First-principles data

Zn on Hf's site near the interface of amorphous HfO2 on amorphous InGaZn4O7, 1.0 Å into the amorphous HfO2 from interface 2, at a site bonded to 7 O, Fermi level at the VBM of amorphous InGaZn4O7, against hcp Zn and hcp Hf by HISS (remark: one site in one model; not converged with the cell's size; a hybrid's energy for a metal is a doubtful reference; not checked against measurements) -> ΔHf (q = -2) 14.55 eV
SiH3SiHSiH3 adsorbed on Si-terminated IrSi(011) (axes b < a < c) precovered with 2.5 CH2CHCH2 per nm², periodic surface cell of 1.57 square nanometres by optB88-vdW//rev-vdW-DF2 (remark: the same calculation in rev-vdW-DF2 missed its lab check on clean surfaces; the layer rearranges into a higher form than its reference, and a lower one may exist; an adsorbate has partly split) -> formation energy w.r.t. SiH4(g) + H2(g) -1.05 eV
a Ge vacancy near the interface of SiO2 on relaxed Si0.25Ge0.75(001), 4.7 Å into the Si0.25Ge0.75 from interface 2, at a site bonded to 3 Ge + 1 Si, Fermi level at the VBM of Si0.25Ge0.75, against Ge by HISS (remark: one site in one model; includes a wider rearrangement of the stack; not converged with the cell's size; not checked against measurements) -> ΔHf (q = -1) 4.17 eV, ΔHf (q = -3) 6.16 eV, ΔHf (q = -4) 7.69 eV
SiH3SiHSiH3 adsorbed at 4.0 N(CH3)2 nm⁻² precoverage on the Si-terminated tetragonal MoSi2(112) surface, periodic surface cell of 1.24 square nanometres by r²SCAN+rVV10//rev-vdW-DF2 (remark: the same calculation in rev-vdW-DF2 missed its lab check on clean surfaces) -> formation energy w.r.t. SiH4(g) + H2(g) -0.05 eV, ΔE_ads relative to the clean surface (positive = weaker adsorption) 1.04 eV
water molecule added to amorphous indium–zinc oxide (In:Zn = 1:3), either intact or as two hydroxyl groups, at a site beside a void where it rests at charge 0 as two hydroxyls, with O bonded to Zn at 2.00 Å, In at 2.14 Å, Zn at 2.15 Å, and O bonded to Zn at 1.94 Å, Zn at 2.02 Å, Zn at 2.10 Å, Fermi level at the conduction band minimum, against water vapour by r2SCAN (remark: a learned potential made the glass; not checked against measurements, and a related check on crystals missed; without dispersion; one site in one model) -> charged-state formation energy (q = 0) -1.38 eV
Ni(CH2CHCH2)* on Al-terminated Ni2Al3(10-11) by rev-vdW-DF2 (remark: this method missed its lab check) -> formation energy E_f with respect to solid nickel and gaseous CH4 and H2 1.48 eV
cyclo-C(O)CCH2CHCHCHCHCH_ads at the Rh(100) surface by RPBE//rev-vdW-DF2 (remark: the same calculation in rev-vdW-DF2 missed its lab check) -> E_f [H2O(g)/CH4(g)/H2(g) reference] 10.77 eV
an interstitial N2 molecule in amorphous Ga-Zn oxide (Ga:Zn = 1:1), at a site beside a void where it rests at charge 0 as an N2 molecule, with N bonded to Zn at 2.42 Å, and N bonded to no metal, Fermi level at the conduction band minimum, against N2 gas by r2SCAN (remark: a learned potential made the glass; not checked against measurements; without dispersion; one site in one model) -> charged-state formation energy (q = 0) 0.53 eV
Ga vacancy near the GaAs(110)/HfO2 interface, 3.3 Å into the GaAs from interface 2, the lower (110) face of GaAs against HfO2, at a site bonded to 4 As, Fermi level at the VBM of GaAs, against α-Ga by r2SCAN (remark: one site in one model; not checked against measurements) -> ΔHf (q = 0) 3.56 eV, ΔHf (q = -2) 3.57 eV, ΔHf (q = -3) 4.05 eV
AlCl3I adsorbed on Al/Cu-terminated η2-CuAl(001) (axes b < c < a) by rev-vdW-DF2 (remark: this method missed its lab check; some starts fell apart, so it may be short-lived) -> ΔEf [Al(s), HCl(g), HI(g), H2(g) reference] -6.78 eV
Zn replacing Al near the interface of an amorphous Al2O3 layer on amorphous In3GaZn2O8, 0.3 Å into the amorphous Al2O3 from interface 1, at a site bonded to 4 O, Fermi level at the VBM of amorphous In3GaZn2O8, against hcp Zn and fcc Al by HSE06 (remark: one site in one model; a hybrid's energy for a metal is a doubtful reference; not checked against measurements) -> ΔHf (q = +1) 5.39 eV, ΔHf (q = 0) 5.77 eV, ΔHf (q = -1) 6.77 eV
Mg replacing In near the interface of an amorphous HfO2 layer on amorphous In3GaZn2O8, 1.1 Å into the amorphous In3GaZn2O8 from interface 2, at a site bonded to 6 O, Fermi level at the VBM of amorphous In3GaZn2O8, against hcp Mg and tetragonal In by HSE06 (remark: one site in one model; a hybrid's energy for a metal is a doubtful reference; not checked against measurements) -> ΔHf (q = -1) 0.45 eV
AlCl3F adsorbed on Al/Ru-terminated RuAl(110) by optB88-vdW//rev-vdW-DF2 (remark: the same calculation in rev-vdW-DF2 missed its lab check) -> ΔEf [Al(s), HCl(g), HF(g), H2(g) reference] -6.87 eV
CH2CHCH2 on Ni-terminated δ-Ni2Si(100) (b < a < c setting) with 1.9 Cl nm⁻² preadsorbed, periodic surface cell of 1.05 square nanometres by optB88-vdW//rev-vdW-DF2 (remark: the same calculation in rev-vdW-DF2 missed its lab check on clean surfaces) -> formation energy w.r.t. CH4(g) + H2(g) 2.03 eV, ΔE_ads relative to the clean surface (positive = weaker adsorption) 0.08 eV
one Cl atom replacing one O atom in amorphous In-Zn oxide (In:Zn atomic ratio 1:5), O site with O–In bonds of 2.04, 2.08 and 2.13 Å before defect formation, εF at the CBM, μ = ½E(Cl2) and ½E(O2) by HSE06 (relaxed in HSE06) (remark: a learned potential made the glass; not checked against measurements; one site in one model) -> charged-state formation energy (q = +1) 1.01 eV
H_i at the Si3N4/GaN interface for both polarities of GaN, interface 1: Ga-polar GaN (0001) vs. amorphous Si3N4, site 2.7 Å inside the Si3N4, bonded to 1 N when charged +2, to 1 Si when charged -1, Fermi level at the GaN valence-band top, with respect to H2 molecules by r2SCAN (remark: one site in one model; the H stays a proton, with its electrons on the stack's own atoms; not checked against measurements) -> ΔHf (q = 0) 0.73 eV